Relaxed structures from a DFT study of HBr adsorbed on bare zinc-blende ZnS(110)

They can include metastable forms and reference structures, such as a clean host or a free molecule. Learned potentials proposed many of the starting structures, and made any amorphous part.

A slab (BrHS30Zn30), relaxed in r2SCAN+rVV10 with the first 24 atoms held:
62
Lattice="11.3905 0 0 0 10.7391 0 0 0 25" pbc="T T F"
S 1.899 3.935 5
S 5.695 3.935 5.001
S 9.492 3.935 5
S 1.899 9.304 5
S 5.695 9.304 5.001
S 9.492 9.304 5
Zn 0 5.002 5.55
Zn 3.797 5.002 5.551
Zn 7.594 5.002 5.551
Zn 0 10.371 5.551
Zn 3.797 10.371 5.551
Zn 7.594 10.371 5.551
S 0 1.351 7.039
S 3.797 1.351 7.039
S 7.594 1.351 7.039
Zn 1.899 2.704 6.959
Zn 5.695 2.704 6.959
Zn 9.492 2.704 6.959
S 0 6.721 7.039
S 3.797 6.72 7.039
S 7.594 6.72 7.039
Zn 1.899 8.074 6.959
Zn 5.695 8.073 6.959
Zn 9.492 8.074 6.959
Zn 0.001 -0.001 8.944
Zn 7.596 0.002 8.94
S 1.893 4.033 8.9
S 5.7 3.996 8.942
S 9.477 4 8.946
Zn 3.821 5.367 8.918
Zn 7.581 5.386 8.948
Zn 11.362 5.369 8.924
S 1.898 9.375 8.92
S 5.706 9.376 8.925
S 9.496 9.374 8.933
Zn 3.809 10.73 8.951
Zn 1.936 2.619 10.734
S 3.803 1.31 10.839
S 7.592 1.339 10.843
S 0 6.723 10.815
S 3.813 6.749 10.787
S 7.568 6.748 10.84
S 0.008 1.339 10.862
Zn 5.677 2.668 10.906
Zn 9.488 2.676 10.902
Zn 1.916 8.114 10.903
Zn 9.476 8.093 10.915
Zn 5.667 8.175 10.955
Zn 7.606 5.022 12.303
Zn 3.997 5.085 12.267
Zn 11.242 5.054 12.304
Zn 0.012 10.333 12.367
Zn 7.541 10.371 12.372
S 1.948 4.088 12.643
Zn 3.691 10.675 12.779
S 5.747 3.903 12.887
S 9.469 3.892 12.898
S 1.881 9.235 12.859
S 9.463 9.312 12.868
S 5.618 9.373 12.895
H 2.265 3.012 13.568
Br 3.181 1.526 14.548

A slab (BrHS30Zn30), relaxed in r2SCAN+rVV10 with the first 24 atoms held:
62
Lattice="11.3905 0 0 0 10.7391 0 0 0 25" pbc="T T F"
S 1.899 3.935 5
S 5.695 3.935 5.001
S 9.492 3.935 5
S 1.899 9.304 5
S 5.695 9.304 5.001
S 9.492 9.304 5
Zn 0 5.002 5.55
Zn 3.797 5.002 5.551
Zn 7.594 5.002 5.551
Zn 0 10.371 5.551
Zn 3.797 10.371 5.551
Zn 7.594 10.371 5.551
S 0 1.351 7.039
S 3.797 1.351 7.039
S 7.594 1.351 7.039
Zn 1.899 2.704 6.959
Zn 5.695 2.704 6.959
Zn 9.492 2.704 6.959
S 0 6.721 7.039
S 3.797 6.72 7.039
S 7.594 6.72 7.039
Zn 1.899 8.074 6.959
Zn 5.695 8.073 6.959
Zn 9.492 8.074 6.959
Zn 7.593 0 8.945
Zn 11.388 0.002 8.94
S 1.892 3.996 8.941
S 5.699 4.032 8.901
S 9.506 4 8.946
Zn 0.011 5.386 8.947
Zn 3.772 5.366 8.918
Zn 7.621 5.369 8.924
S 1.889 9.376 8.925
S 5.696 9.375 8.92
S 9.488 9.375 8.933
Zn 3.786 10.731 8.951
Zn 5.656 2.62 10.738
S 0.001 1.339 10.844
S 3.791 1.31 10.841
S 0.024 6.748 10.839
S 3.779 6.749 10.787
S 7.593 6.723 10.815
S 7.585 1.34 10.863
Zn 1.916 2.668 10.906
Zn 9.496 2.676 10.903
Zn 5.677 8.114 10.903
Zn 9.507 8.093 10.915
Zn 1.926 8.175 10.954
Zn 11.378 5.024 12.302
Zn 3.598 5.085 12.266
Zn 7.742 5.055 12.304
Zn 7.581 10.333 12.366
Zn 0.051 10.37 12.373
S 5.646 4.089 12.646
Zn 3.9 10.672 12.779
S 1.847 3.905 12.887
S 9.515 3.894 12.899
S 5.712 9.235 12.859
S 9.52 9.311 12.869
S 1.974 9.371 12.896
H 5.329 3.013 13.571
Br 4.414 1.527 14.546

A slab (BrHS30Zn30), relaxed in r2SCAN+rVV10 with the first 24 atoms held:
62
Lattice="11.3905 0 0 0 10.7391 0 0 0 25" pbc="T T F"
S 1.899 3.935 5
S 5.695 3.935 5.001
S 9.492 3.935 5
S 1.899 9.304 5
S 5.695 9.304 5.001
S 9.492 9.304 5
Zn 0 5.002 5.55
Zn 3.797 5.002 5.551
Zn 7.594 5.002 5.551
Zn 0 10.371 5.551
Zn 3.797 10.371 5.551
Zn 7.594 10.371 5.551
S 0 1.351 7.039
S 3.797 1.351 7.039
S 7.594 1.351 7.039
Zn 1.899 2.704 6.959
Zn 5.695 2.704 6.959
Zn 9.492 2.704 6.959
S 0 6.721 7.039
S 3.797 6.72 7.039
S 7.594 6.72 7.039
Zn 1.899 8.074 6.959
Zn 5.695 8.073 6.959
Zn 9.492 8.074 6.959
Zn 7.592 -0.001 8.932
S 1.897 4.006 8.926
S 5.697 4.005 8.931
S 9.494 4.005 8.932
Zn 0.001 5.37 8.934
Zn 3.798 5.364 8.938
Zn 7.594 5.369 8.934
S 1.897 9.374 8.93
S 5.697 9.371 8.932
S 9.489 9.371 8.935
Zn 3.799 10.734 8.927
Zn 11.387 10.735 8.93
S 0.001 1.349 10.821
S 3.798 1.355 10.812
S 7.589 1.361 10.82
S 0.003 6.718 10.833
S 3.797 6.715 10.823
S 7.592 6.72 10.831
Zn 1.903 2.709 10.894
Zn 5.684 2.72 10.91
Zn 9.493 2.704 10.903
Zn 1.908 8.067 10.893
Zn 5.689 8.069 10.903
Zn 9.493 8.068 10.906
Zn 0 4.99 12.314
Zn 7.583 4.998 12.317
Zn 0.003 10.371 12.305
Zn 3.81 10.382 12.294
Zn 7.606 10.382 12.298
Zn 3.777 5.114 12.463
S 1.891 3.913 12.85
S 5.682 3.941 12.866
S 9.485 3.933 12.863
S 1.913 9.31 12.854
S 5.706 9.319 12.855
S 9.497 9.306 12.863
Br 3.648 6.705 14.752
H 4.074 5.554 15.479

A slab (BrHS30Zn30), relaxed in r2SCAN+rVV10 with the first 24 atoms held:
62
Lattice="11.3905 0 0 0 10.7391 0 0 0 25" pbc="T T F"
S 1.899 3.935 5
S 5.695 3.935 5.001
S 9.492 3.935 5
S 1.899 9.304 5
S 5.695 9.304 5.001
S 9.492 9.304 5
Zn 0 5.002 5.55
Zn 3.797 5.002 5.551
Zn 7.594 5.002 5.551
Zn 0 10.371 5.551
Zn 3.797 10.371 5.551
Zn 7.594 10.371 5.551
S 0 1.351 7.039
S 3.797 1.351 7.039
S 7.594 1.351 7.039
Zn 1.899 2.704 6.959
Zn 5.695 2.704 6.959
Zn 9.492 2.704 6.959
S 0 6.721 7.039
S 3.797 6.72 7.039
S 7.594 6.72 7.039
Zn 1.899 8.074 6.959
Zn 5.695 8.073 6.959
Zn 9.492 8.074 6.959
Zn 0.028 0 8.924
Zn 3.809 0.017 8.948
S 1.894 4.004 8.933
S 5.685 4.006 8.925
S 9.492 4.005 8.92
Zn -0.001 5.369 8.944
Zn 3.794 5.371 8.94
S 1.913 9.37 8.946
S 5.69 9.365 8.941
S 9.497 9.403 8.899
Zn 7.569 10.737 8.918
Zn 7.582 5.361 8.951
Zn 9.453 7.99 10.736
S -0.001 1.353 10.816
S 3.821 1.378 10.84
S 7.576 1.38 10.787
S 3.798 6.708 10.842
S 7.587 6.681 10.839
Zn 1.913 2.723 10.916
Zn 9.474 2.744 10.903
S 11.382 6.709 10.861
Zn 1.902 8.045 10.902
Zn 5.712 8.038 10.905
Zn 5.723 2.805 10.956
Zn 0.145 10.422 12.305
Zn 3.783 10.392 12.302
Zn 7.394 10.455 12.267
Zn 3.849 5.002 12.373
Zn 11.379 4.964 12.366
S 9.441 9.455 12.645
Zn 7.698 5.305 12.777
S 1.927 3.941 12.868
S 9.509 3.867 12.859
S 5.772 4.004 12.896
S 1.92 9.261 12.898
S 5.642 9.273 12.886
H 9.118 8.374 13.569
Br 8.211 6.899 14.547
